Computed values

Crystal & Case & Method & Result \\
\hline
gaseous ScEtCl2⁺ & doublet, cation of: dichloro(ethyl)scandium & ωB97X-D3(BJ) & Hirshfeld charge on Sc 0.79 e; net Hirshfeld charge on the Et ligand 0.47 e; Hirshfeld charge on each Cl atom -0.13 e; Hirshfeld Nα − Nβ for the Sc atom 0.17; Hirshfeld spin population on the ethyl ligand 0.83; Hirshfeld spin population per Cl atom 0.00 \\
gaseous Sc(OH)3⁺ & doublet, cation of: trihydroxoscandium & ωB97X-D3(BJ) & Hirshfeld charge on Sc 1.12 e; q_min (Hirshfeld, one OH ligand) -0.16 e; maximum Hirshfeld group charge q(OH) of an individual hydroxo ligand 0.02 e; Hirshfeld Nα − Nβ for the Sc atom -0.03; lowest spin population of any hydroxido ligand from Hirshfeld analysis 0.00; highest Hirshfeld spin population of any OH ligand 0.51 \\
gaseous ScCl3(CO)⁺ & doublet, cation of: carbonyltrichloroscandium & ωB97X-D3(BJ) & Hirshfeld charge on Sc 0.71 e; algebraically smallest Hirshfeld charge of an individual chlorine atom -0.11 e; most positive Cl net atomic charge by Hirshfeld partitioning 0.06 e; Hirshfeld charge on the CO ligand 0.29 e; Hirshfeld Nα − Nβ for the Sc atom 0.00; lowest Hirshfeld spin population on a single Cl atom 0.00 \\
gaseous ScCl3(AsH3)⁺ & doublet, cation of: (arsine)trichloroscandium & ωB97X-D3(BJ) & Hirshfeld charge on Sc 0.72 e; Hirshfeld charge on each Cl atom -0.12 e; Hirshfeld charge on the arsine ligand 0.63 e; Hirshfeld Nα − Nβ for the Sc atom 0.03; Hirshfeld spin population per Cl atom 0.13; Hirshfeld spin population on the arsine ligand 0.59 \\